Simulation summary

At the DFT (PBEsol) level, CaLaPd4Ga2 (P-6m2) shows a compression modulus of 80 GPa.
According to mBEEF, Ir1 Lu5 O12 Sc1 (P1) has a maximum local spin moment of 1.583 μB.
At the DFT (r2SCAN) level, Ge substituting for Sb (next to 4 Ga) in InGa3Sb4 (Pmm2) (1 in 16) shows a calculated largest gap near EF of 0.236 eV and a calculated gap between the highest occupied and lowest unoccupied levels of 0.000 eV. In experiments on undoped Ga0.75In0.25Sb (alloy, F-43m), the band gap is 0.5 eV (polycrystal, 300 K, electrical and optical).
At the OFR2 level, Ga substituting for Cu in Cu (Fm-3m) (1 in 27) shows an average DOS within approximately ±0.4 eV of the Fermi level of 0.284 states/eV per atom.
At the DFT (PBEsol) level, Al1 C3 Ti2 W2 (P-6m2) shows an average DOS within approximately ±0.4 eV of the Fermi level of 0.507 states/eV per atom.
According to hybrid DFT (HSE06), the (110) surface of CoSn4 (Ccce) (10.9 Å film) (remark: doubtful: it includes the strain energy of another functional's geometry) has a specific surface energy of 0.70 J/m2.
At the DFT (r2SCAN) level, the point defect V_Sr^× (next to 6 Te) in Sb1 Sr4 Te3 (Pm-3m) (32-atom supercell, referenced to the pure elements) shows a defect formation energy of 6.26 eV.
At the hybrid DFT (HSE06) level, the (010) surface of Ni2GaS3 (Cc) (10.8 Å film) shows a WF of 5.64 eV.
At the rVV10 level, the point defect I_Se in Ge2 S3 Se1 (Cm) (16.7% I substitution) (remark: doubtful: the moment doesn't fit the electron count, so bands are partly filled on this k-mesh) shows a M_tot per cell of 0.761 μB and a maximum local spin moment of 0.092 μB.
According to HSE12s+SOC, La2 O2 Sb1 (I4/mmm) has an average DOS within approximately ±0.2 eV of the Fermi level of 0.154 states/eV per atom.
According to r²SCAN+D3(BJ), the point defect Al_Po in At6 Cs2 Po1 (Fm-3m) (1/4 substitution) (remark: doubtful) has a M_tot per cell of 0.000 μB and a maximum local spin moment of 0.000 μB.
At the hybrid DFT (HSE06) level, the point defect Co_Zn in Au2 Sn1 Sr1 Zn1 (I-4m2) (1/5 substitution) shows a substitution energy of 0.56 eV.